DFT results

formula, space group, system, observed, functional, remark, result
Be, "P63/mmc, hexagonal", -, "shear modulus = 147 GPa (isotropic), Young's modulus = 310 GPa (hcp), C11 = 295.4 GPa (hcp, single crystal, 298 K), C12 = 26.7 GPa (hcp, single crystal, 298 K), C13 = 14 GPa (hcp, single crystal), C33 = 336.4 GPa (single crystal, 298 K, adiabatic)", PET-OMat-S (machine-learned potential), -, shear modulus (VRH average) 127.0 GPa; VRH Young's modulus 281.8 GPa; elastic constant C11 270.1 GPa; elastic constant C12 66.05 GPa; elastic constant C13 18.92 GPa; elastic constant C33 334.0 GPa
AgAu2Sn, "F-43m, cubic", -, -, DFT-PBE, -, formation energy per atom 0.0 eV per atom
Zn2PI, -, 2D sheet, -, DFT-PBEsol, doubtful, E_vac − E_CBM 3.3 eV
ThAu2Al2, "P4/nmm, tetragonal", (110) plane strained biaxially by +0.75%, -, DFT-r2SCAN, without LO-TO splitting, highest optical phonon frequency at Γ 331 cm⁻¹
TiZr2, "P63/mmc, hexagonal", -, -, DFT-PBE, -, density of electronic states g(E) within roughly 0.4 eV on either side of the Fermi level 1.798 states/eV per atom; spin polarization P close to the Fermi level -3.98 %; max. atomic spin moment ms 0.719 μ_B
ordered TiCl1.5I1.5, "Amm2, orthorhombic", -, -, DFT-r2SCAN, -, net magnetic moment μ 0.0 μ_B/atom
In2GaAlN4, "P3m1, trigonal", at 6 GPa, -, HSE06@PBE, -, calculated bandgap energy 1.7 eV
Sb2SeTe2, -, 2D sheet, -, DFT-PBE, -, calculated bandgap energy 0.7 eV
Ba3SrZr2O8, Amm2, -1.5% uniaxial strain along [001], -, mBJ, doubtful, average electron effective mass 0.64 m0
EuAg4In8, "Fmmm, orthorhombic", -, -, PBE+U, -, max. atomic spin moment ms 6.750 μ_B
GaAlBAs3, Cm, -, -, rev-vdW-DF2, -, mean first-shell distance at the As site 2.303 Å
zincblende BP, "F-43m, cubic", -2% strain applied along the [110] axis, -, DFT-PBE, -, "strain energy per atom 5.767 meV per atom; uniaxial stress (+ tensile, − compressive) -7.934 GPa"
ordered Sn0.75Si0.25O2, "Cmmm, orthorhombic", -, -, optB86b-vdW, doubtful: it includes the strain energy of another functional's geometry, formation energy per atom -2.1 eV per atom
Si3GeSn2, Imm2, -, -, DFT-PBEsol, -, average volume per atom 25 Å³ per atom
Sr2PbTiO6, "I4/m, tetragonal", -, -, PW91, -, calculated lowest direct bandgap 1.764 eV
NbW3S8, P-6m2, -, -, DFT (LDA), -, average volume per atom 17 Å³ per atom